compound & space group & system & theory & remark & result \\
\hline
wurtzite GaN & P63mc & Fe on Ga's site next to Zn on Ga's site, net spin 4 μB at charge 0 and 5 μB at charge -1, in a metastable form at charge 0 & DFT-HSE06 & such values missed their lab check & photoluminescence linewidth at 0 K for recombination of a conduction-band electron with the defect in charge state 0 0.40 eV \\
monoclinic HfO2 & P21/c & C on O's site next to Si on Hf's site, on the O site with 4 Hf neighbours at a mean 2.20 Å, net spin 0 μB at charge +2 and 1 μB at charge +1, in a metastable form at charge +2 & DD-r²SCAN & it has rearranged away from the named sites; one charge is never the lowest (negative U); the host also self-traps holes; such values missed their lab check & emission linewidth at 0 K for hole capture by the +1 charge state 0.55 eV \\